Compound & Space group & Case & Functional & Remark & Result \\
\hline
hexagonal GaN & - & N$_{\mathrm{i}}$, charge +2, spin 1/2, about C1 symmetry & hybrid DFT (HSE06) & - & net spin on all the Ga atoms 0.08 electrons; net spin on all the N atoms 0.92 electrons \\
beta-Ga2O3 & C2/m & vacancy of Ga, charge +2, spin 3/2, on the Ga site with 4 O at a mean 1.84 Å, about C1 symmetry & DD-PBE0 on HSE06 geometries & a lower, rearranged state exists; the state is in doubt; the ground state is unsure & net spin on all the Ga atoms -0.05 electrons; net spin on all the O atoms 3.05 electrons \\
GaInO$_{4}$Zn & P2/m, no. 10 & nearest-neighbor N$_{\mathrm{O}}$–Sn$_{\mathrm{Ga}}$ pair, Ga and Zn ordered in rows, charge +1, spin 1/2, on the O site with 2 Ga and 2 Zn at a mean 2.03 Å, about C1 symmetry & PBEsol on HSE06 geometries & - & net spin on all the Ga atoms 0.00 electrons; net spin on all the In atoms 0.00 electrons; net spin on all the N atoms 0.69 electrons; net spin on all the O atoms 0.27 electrons; net spin on all the Sn atoms -0.01 electrons; net spin on all the Zn atoms 0.06 electrons \\
zinc-blende GaP & F-43m & vacancy of P, charge -2, spin 1/2, about C2 symmetry & hybrid DFT (HSE06) & this charge is never the stable one & net spin on all the Ga atoms 0.62 electrons; net spin on all the P atoms 0.38 electrons \\
alpha-quartz O$_{2}$Si & P3$_{2}$21, no. 154 & nearest-neighbor Ga$_{\mathrm{Si}}$–N$_{\mathrm{O}}$ pair, charge -1, spin 1/2, about C1 symmetry & DD-PBE0 on HSE06 geometries & - & net spin on all the Ga atoms 0.00 electrons; net spin on all the N atoms 0.92 electrons; net spin on all the O atoms 0.06 electrons; net spin on all the Si atoms 0.02 electrons \\